Calculated properties

rev-vdW-DF2//r2SCAN+rVV10 predicts that the ligand transfer F* + SiCl3(CH3) → Cl* + SiFCl2(CH3), which hands Cl to the added Zr atom (originally bonded to 6 F) on β-ZrF4(100) bearing one additional ZrF4 unit (simulation cell with a 1.54 nm² cross-section parallel to the surface) (remark: r2SCAN+rVV10 missed its lab check on barriers) has a ΔE‡ relative to the adsorbed state of 0.63 eV, a saddle-point energy relative to the separated reactants of 0.21 eV, a reverse barrier height referenced to the adsorbed products of 0.78 eV and an effective barrier including desorption, defined as the largest rise from any state to a later state of 0.63 eV.

GGA-PBEsol predicts that a single cobalt adatom at an A-type step, with its square microfacet, on Pt(111) (remark: the same calculation in r2SCAN+rVV10 missed its lab check on barriers) has a diffusion barrier for hops on the terrace above the step of 0.227 eV, an Ed for hopping along the lower side of the step edge of 0.849 eV, an interlayer hopping barrier Ea, upper step edge → lower terrace of 0.498 eV, a ΔEES for the hopping mechanism, ETS(descent) − ETS(terrace) of 0.090 eV, an interlayer diffusion barrier by the exchange (push-out) mechanism, from the upper step edge of 0.385 eV and a ΔEES for the exchange mechanism, ETS(descent) − ETS(terrace) of -0.023 eV.

RPBE//rev-vdW-DF2 gives HCOOH* → HCOO* + H* on Ru(0001) precovered with 2.9 CH2CHCH2/nm² (1.02 nm² of surface per periodic cell) (remark: any barrier to entering the layer is left out) an apparent activation energy relative to the gas-phase reactant of 0.18 eV.

LDA predicts that anion-substituted WZ Al0.75Sc0.25N ([As] = 4.17% of anions) (zero stress, single Al36Sc12N46As2 SQS, homogeneous polarization switching via the nonpolar h-BN-like phase) (remark: not checked against measurements) has a ferroelectric switching barrier of 162.3 meV per formula unit, an energy offset of the reversed-polarization state from the starting state, without dopant migration of 37.2 meV per formula unit and a ½ΔP on switching, c-axis component of 111.9 μC cm⁻².

r²SCAN gives antipolar orthorhombic (Pbca) HfO2 with Y on 12.5% of the cation sites and compensating vacancies on 3.12% of the O sites, with the dopants clustered on neighbouring sites (Hf28Y4O62 periodic cell, no epitaxial constraint, relaxed lattice) a min(apc, bpc, cpc) of 5.053 Å, an intermediate pseudocubic lattice constant of 5.127 Å and a largest pseudocubic lattice parameter of 5.243 Å.

DD-PBE0 on HSE06 geometries gives the lanthanum-tantalum pair (La_Hf–Ta_Hf) in polar orthorhombic HfO2 [Pca21] (defect charge -1, electron spin 1/2, point symmetry ~C1) (remark: the electron may be partly the host's own) a summed spin population Σρ(Hf) of 0.06 electrons, a summed spin population Σρ(La) of 0.01 electrons, a summed spin population Σρ(O) of 0.26 electrons and a summed spin population Σρ(Ta) of 0.66 electrons.

DD-r2SCAN gives the tellurium-carbon pair (Te_Si–C_i) in Si (net magnetization 1 μB (q = +1), 0 μB (q = 0)) (remark: such values missed their lab check) a structural relaxation energy of the q = +1 state from the atomic positions of the q = 0 state of 0.10 eV, a Huang–Rhys factor in charge state +1, starting from the geometry of charge state 0 of 3.6, a 1D effective phonon energy ħΩ, charge +1, +1/0 CCD of 27 meV, a structural relaxation energy of the q = 0 state from the atomic positions of the q = +1 state of 0.09 eV, a Huang–Rhys factor in charge state 0, starting from the geometry of charge state +1 of 3.5 and a 1D effective phonon energy ħΩ, charge 0, +1/0 CCD of 27 meV.

DD-r2SCAN gives N on O's site in monoclinic ZrO2 [P21/c] (on the O site with 3 Zr neighbours at a mean 2.09 Å, net spin 1 μB at charge +2 and 0 μB at charge +1, in a metastable form at charge +2) (remark: one charge is never the lowest (negative U)) a (+1/+2) charge transition level above the VBM of 2.09 eV and a (+1/+2) charge transition level below the CBM of 3.92 eV.

optB86b-vdW on r2SCAN geometries predicts that vacancy-mediated migration of osmium in RhSi [Pnma] (Rh sublattice, paired with V_Rh, lattice parameters b < a < c) (remark: the same calculation in r2SCAN missed its lab check) has an Ea for diffusion at constant cv of 2.94 eV.

GGA-PBEsol gives a palladium substitutional in α-Fe a local magnetic moment on the solute atom of 0.5 μB and a defect-induced change in total magnetic moment of -0.2 μB.

RPBE ΔSCF on r2SCAN+rVV10 geometries predicts that a C atom (bonded to 3 H and N; C-N 1.47 Å; one of 4 alike) of intact adsorbed Sn(NMe2)4 on clean C54-TiSi2(001) (adsorbed at a surface density of 0.64 × 10¹⁴ per cm²) (remark: its lab check passed, but had no case like this; the thin slab distorts; the surface is metastable, as it has a lower form; partly dissociated, with a bond stretched by over 18%; at best metastable, as a reacted form is lower) has a binding energy of the C 1s photoemission line (zero at the Fermi level, calibrated using one measured line) of 285.40 eV.

r2SCAN+rVV10 with HSE06 band edges gives cobalt incorporated on the molybdenum sublattice in 2H-MoTe2 (using elemental reference phases for the atomic chemical potentials) (remark: not checked against measurements) a formation energy (EF = Eg/2) of 2.15 eV and a defect charge state q (EF at midgap) of 0.00 e.